With PET-OMAD-S (machine-learned potential), we obtain for C2Co6GeZn (#123) (ε_biax = +1.6% in the (001) plane) an elastic strain energy of 7.352 meV/atom and an average of the two in-plane principal stresses (tension taken as positive) of 7.158 GPa.
With PBE+D3(BJ), we obtain for Hf2S8TiZr (#10) (uniaxial strain ε = +3% along [010]) (remark: without LO-TO splitting) a highest optical phonon frequency at Γ of 335 cm^-1.
Calculations on BiCuLi2 (#225) with PET-MAD-S 1.6 (machine-learned potential) yield a lowest q = 0 optical phonon frequency ν_opt (minus sign if imaginary) of -36.23 cm^-1.
With DFT-PBE, we obtain for Ba2Cl2N2Si (#12) a compression modulus of 32 GPa.
Calculations on a sheet of Sb2Se2Te (biaxial strain ε∥ = +1.5%) with DFT (r2SCAN) yield a conduction band minimum below the vacuum level of 4.9 eV.
Calculations on AlLiO6Zr2 (#25) with LAK yield an electron effective mass m* of 0.55 m_0.
Calculations on 4H-elemental silver (#194) (relaxed from P63/mmc) with PBE+D3(BJ) yield a calculated energy gap of 0.0 eV. As measured, Ag (phase not stated) has a band gap of 0 eV (a metal, no gap).
Calculations on O6RuSr2Zr (#123) with DFT (r2SCAN) (remark: not the ground state) yield a DOS within ~0.2 eV of EF of 0.202 states/eV per atom, a spin polarisation in the vicinity of the Fermi level of -87.04 % and a maximum local spin moment of 1.563 μ_B.